First-principles data

According to DFT-HSE06, Ca₂CrO₄ [No. 55] (remark: the magnetic order is undecided) has a total magnetic moment per atom of 0.3 μB/atom.
According to r2SCAN+rVV10, Rb2NaLiCa4I12 [P21/c] has a particle elongation (Gibbs–Wulff construction) of 1.13, a Wulff shape flatness of 1.08, a proportion of the equilibrium particle surface occupied by the dominant facet type of 19 %, a mean surface energy of the equilibrium morphology of 0.26 J/m2, an energy of formation of a 5 nm nanocrystal of -1.649 eV/atom and an equilibrium morphology sphericity of 0.95.